DFT results

[r2SCAN with HSE06 band edges] Al7BN8 (Cm), P on N's site, an ordered alloy, on the 2a site with 1 B + 3 Al neighbours at a mean 1.83 Å, in the growth that favours it most, with chemical potentials relative to the elements of 0 eV for P and -1.76 eV for N (remark: the host itself is unstable; the chemical potentials are unsure; not checked against measurements): formation energy with Fermi level at valence band top (charge +2) = -0.27 eV, formation energy with Fermi level at valence band top (charge +1) = 1.22 eV, formation energy with Fermi level at valence band top (charge 0) = 2.38 eV, formation energy with Fermi level in mid gap = 2.38 eV
[r2SCAN with HSE06 band edges] ordered Mg0.25Zn0.75Se (P-43m), point defect Cr_i, ordered alloy, under the most favorable growth conditions for the defect, Δμ_Cr = 0 eV relative to the elemental phase (remark: a lower state may be missing; an unsure finite-size correction; not checked against measurements): formation energy with Fermi level at valence band top (charge +4) = 0.22 eV, formation energy with Fermi level at valence band top (charge +3) = -0.60 eV